DFT results

* SiO2(101) (α-cristobalite, 4.9 single silanols/nm²), band of the O-H stretch of OH bonded to Si (one mode per cell) at the reacting site after the step O-HfCl3* + iPrOH → O-HfCl2(OiPr)* + HCl (earlier: HfCl4 binds at O-H and loses Cl as HCl), computational cell 1.6 nm² in area: rev-vdW-DF2 (remark: the product may have lower forms) mean internuclear distance r of the bonds taking part in the stretch 0.974 Å